Simulation summary

According to r2SCAN+rVV10, Cl6K5Rb (C2/m, monoclinic) has an electric field gradient V$_{zz}$ at Rb of 0.187 ×10²¹ V/m², an EFG asymmetry parameter η at the Rb site of 0.45, a size of the Rb NMR quadrupolar coupling C$_Q$ of 0.603 MHz and a max. NQR freq. (Rb) of 0.311 MHz.
At the DFT (r2SCAN) level, SrInGe (P6$_3$/mmc) shows an electric field gradient V$_{zz}$ at In of 4.60 ×10²¹ V/m², an EFG asymmetry parameter η at the In site of 0.00, a size of the In NMR quadrupolar coupling C$_Q$ of 85.9 MHz, a max. NQR freq. (In) of 14.3 MHz, an electric field gradient V$_{zz}$ at Ge of -2.71 ×10²¹ V/m² and an EFG asymmetry parameter η at the Ge site of 0.00.
At the DFT (r2SCAN) level, Nb$_5$Co$_4$P$_4$ (I4/m) shows an electric field gradient V$_{zz}$ at Co of -1.83 ×10²¹ V/m², an EFG asymmetry parameter η at the Co site of 0.69, a size of the Co NMR quadrupolar coupling C$_Q$ of 18.6 MHz, a max. NQR freq. (Co) of 3.78 MHz, an electric field gradient V$_{zz}$ at P of -1.16 ×10²¹ V/m² and an EFG asymmetry parameter η at the P site of 0.68.
According to DFT (r2SCAN), K$_3$Ag(SO$_4$)$_2$ (P$\bar{3}$m1) has an electric field gradient V$_{zz}$ at Ag of -1.39 ×10²¹ V/m², an EFG asymmetry parameter η at the Ag site of 0.00, an electric field gradient V$_{zz}$ at S of -1.66 ×10²¹ V/m², an EFG asymmetry parameter η at the S site of 0.00, a size of the S NMR quadrupolar coupling C$_Q$ of 2.79 MHz and a max. NQR freq. (S) of 1.39 MHz.
According to DFT (r2SCAN), Mn$_3$Al (I4/mmm) has an electric field gradient V$_{zz}$ at Al of -1.00 ×10²¹ V/m², an EFG asymmetry parameter η at the Al site of 0.00, a size of the Al NMR quadrupolar coupling C$_Q$ of 3.56 MHz and a max. NQR freq. (Al) of 1.07 MHz.
According to r2SCAN+rVV10, Sr$_3$CaY$_3$Te$_8$ (R$\bar{3}$m) has an electric field gradient V$_{zz}$ at Sr of 1.46 ×10²¹ V/m², an EFG asymmetry parameter η at the Sr site of 0.25, a size of the Sr NMR quadrupolar coupling C$_Q$ of 10.8 MHz, a max. NQR freq. (Sr) of 1.79 MHz, an electric field gradient V$_{zz}$ at Ca of 0.07 ×10²¹ V/m² and an EFG asymmetry parameter η at the Ca site of 0.00.
At the r2SCAN+rVV10 level, TlAgSbTe$_3$ (P2$_1$/m) shows an electric field gradient V$_{zz}$ at Tl of 2.40 ×10²¹ V/m², an EFG asymmetry parameter η at the Tl site of 0.28, an electric field gradient V$_{zz}$ at Ag of 1.40 ×10²¹ V/m², an EFG asymmetry parameter η at the Ag site of 0.72, an electric field gradient V$_{zz}$ at Sb of 1.80 ×10²¹ V/m² and an EFG asymmetry parameter η at the Sb site of 0.54.
At the DFT (r2SCAN) level, V4SiC3 (P63/mmc) shows an electric field gradient V$_{zz}$ at Si of -7.51 ×10²¹ V/m² and an EFG asymmetry parameter η at the Si site of 0.00.
According to DFT (r2SCAN), Ba$_2$Sc$_2$Mg$_{15}$ (R$\bar{3}$m) has an electric field gradient V$_{zz}$ at Sc of 0.57 ×10²¹ V/m², an EFG asymmetry parameter η at the Sc site of 0.00, a size of the Sc NMR quadrupolar coupling C$_Q$ of 3.03 MHz and a max. NQR freq. (Sc) of 0.650 MHz.
According to DFT (r2SCAN), W$_2$Be$_{17}$ (R$\bar{3}$m) has an electric field gradient V$_{zz}$ at W of 13.0 ×10²¹ V/m² and an EFG asymmetry parameter η at the W site of 0.00.
According to DFT (r2SCAN), BaZn$_2$GaAl (I$\bar{4}$m2) has an electric field gradient V$_{zz}$ at Ba of 3.09 ×10²¹ V/m², an EFG asymmetry parameter η at the Ba site of 0.00, a size of the Ba NMR quadrupolar coupling C$_Q$ of 17.6 MHz, a max. NQR freq. (Ba) of 8.82 MHz, an electric field gradient V$_{zz}$ at Zn of 0.58 ×10²¹ V/m² and an EFG asymmetry parameter η at the Zn site of 0.59.
At the DFT (r2SCAN) level, AcScPd$_2$Ga$_2$ (P$\bar{3}$m1) shows an electric field gradient V$_{zz}$ at Pd of 12.1 ×10²¹ V/m², an EFG asymmetry parameter η at the Pd site of 0.00, a size of the Pd NMR quadrupolar coupling C$_Q$ of 193 MHz, a max. NQR freq. (Pd) of 57.9 MHz, an electric field gradient V$_{zz}$ at Ga of 10.3 ×10²¹ V/m² and an EFG asymmetry parameter η at the Ga site of 0.00.
According to DFT (r2SCAN), Ca2(C2O4)Cl2·2H2O (C2/m) has an electric field gradient V$_{zz}$ at Ca of 1.33 ×10²¹ V/m², an EFG asymmetry parameter η at the Ca site of 0.75, a size of the Ca NMR quadrupolar coupling C$_Q$ of 1.31 MHz, a max. NQR freq. (Ca) of 0.264 MHz, an electric field gradient V$_{zz}$ at H of 3.54 ×10²¹ V/m² and an EFG asymmetry parameter η at the H site of 0.11.
At the DFT (r2SCAN) level, KNaTeF$_6$ (P312) shows an electric field gradient V$_{zz}$ at K of -0.08 ×10²¹ V/m², an EFG asymmetry parameter η at the K site of 0.00, a size of the K NMR quadrupolar coupling C$_Q$ of 0.116 MHz, a max. NQR freq. (K) of 0.058 MHz, an electric field gradient V$_{zz}$ at Na of 0.52 ×10²¹ V/m² and an EFG asymmetry parameter η at the Na site of 0.00.
According to DFT (r2SCAN), ZrZnInGa (Pmmm) has an electric field gradient V$_{zz}$ at Zr of -1.64 ×10²¹ V/m², an EFG asymmetry parameter η at the Zr site of 0.26, a size of the Zr NMR quadrupolar coupling C$_Q$ of 6.97 MHz, a max. NQR freq. (Zr) of 2.06 MHz, an electric field gradient V$_{zz}$ at Zn of 4.85 ×10²¹ V/m² and an EFG asymmetry parameter η at the Zn site of 0.28.
According to r2SCAN+rVV10, KTlPaCl$_6$ (P$\bar{3}$1c) has an electric field gradient V$_{zz}$ at Cl of 3.57 ×10²¹ V/m², an EFG asymmetry parameter η at the Cl site of 0.58, a size of the Cl NMR quadrupolar coupling C$_Q$ of 7.04 MHz and a max. NQR freq. (Cl) of 3.72 MHz.
At the DFT (r2SCAN) level, CaMgGe$_2$S$_6$ (C2/c) shows an electric field gradient V$_{zz}$ at Ca of 1.73 ×10²¹ V/m², an EFG asymmetry parameter η at the Ca site of 0.26, a size of the Ca NMR quadrupolar coupling C$_Q$ of 1.71 MHz, a max. NQR freq. (Ca) of 0.364 MHz, an electric field gradient V$_{zz}$ at Mg of -2.39 ×10²¹ V/m² and an EFG asymmetry parameter η at the Mg site of 0.05.
At the DFT (r2SCAN) level, GdAgP$_4$O$_{12}$ (P2$_1$/c) shows an electric field gradient V$_{zz}$ at Ag of 4.45 ×10²¹ V/m², an EFG asymmetry parameter η at the Ag site of 0.60, an electric field gradient V$_{zz}$ at Gd of 10.5 ×10²¹ V/m², an EFG asymmetry parameter η at the Gd site of 0.68, a size of the Gd NMR quadrupolar coupling C$_Q$ of 323 MHz and a max. NQR freq. (Gd) of 173 MHz.
At the r2SCAN+U level, MnSnGeO6 (P42nm) shows an electric field gradient V$_{zz}$ at Ge of -2.59 ×10²¹ V/m², an EFG asymmetry parameter η at the Ge site of 0.28, a size of the Ge NMR quadrupolar coupling C$_Q$ of 12.3 MHz and a max. NQR freq. (Ge) of 2.03 MHz.
At the r2SCAN+rVV10 level, Tl2CuSnBr5 (Cmc21) shows an electric field gradient V$_{zz}$ at Cu of 1.85 ×10²¹ V/m², an EFG asymmetry parameter η at the Cu site of 0.01, a size of the Cu NMR quadrupolar coupling C$_Q$ of 9.87 MHz, a max. NQR freq. (Cu) of 4.93 MHz, an electric field gradient V$_{zz}$ at Sn of -6.58 ×10²¹ V/m² and an EFG asymmetry parameter η at the Sn site of 0.18.
According to r2SCAN+rVV10, PtCOCl$_2$ (P4$_2$/m) has an electric field gradient V$_{zz}$ at C of -6.14 ×10²¹ V/m², an EFG asymmetry parameter η at the C site of 0.07, an electric field gradient V$_{zz}$ at O of -0.89 ×10²¹ V/m², an EFG asymmetry parameter η at the O site of 0.60, a size of the O NMR quadrupolar coupling C$_Q$ of 0.554 MHz and a max. NQR freq. (O) of 0.157 MHz.
According to DFT (r2SCAN), Ba2SrCaPt (P4/mmm) has an electric field gradient V$_{zz}$ at Ba of -9.00 ×10²¹ V/m², an EFG asymmetry parameter η at the Ba site of 0.25, a size of the Ba NMR quadrupolar coupling C$_Q$ of 51.4 MHz, a max. NQR freq. (Ba) of 26.0 MHz, an electric field gradient V$_{zz}$ at Ca of -4.30 ×10²¹ V/m² and an EFG asymmetry parameter η at the Ca site of 0.00.
According to DFT (r2SCAN), CsCuF$_6$ (R$\bar{3}$m) has an electric field gradient V$_{zz}$ at Cs of -4.54 ×10²¹ V/m², an EFG asymmetry parameter η at the Cs site of 0.00, a size of the Cs NMR quadrupolar coupling C$_Q$ of 0.376 MHz, a max. NQR freq. (Cs) of 0.081 MHz, an electric field gradient V$_{zz}$ at Cu of 0.23 ×10²¹ V/m² and an EFG asymmetry parameter η at the Cu site of 0.00.
According to DFT (r2SCAN), Sc$_3$Ru$_3$Ge$_2$Si (P$\bar{6}$2m) has an electric field gradient V$_{zz}$ at Sc of -1.24 ×10²¹ V/m², an EFG asymmetry parameter η at the Sc site of 0.51, a size of the Sc NMR quadrupolar coupling C$_Q$ of 6.61 MHz, a max. NQR freq. (Sc) of 1.38 MHz, an electric field gradient V$_{zz}$ at Ru of 6.85 ×10²¹ V/m² and an EFG asymmetry parameter η at the Ru site of 0.28.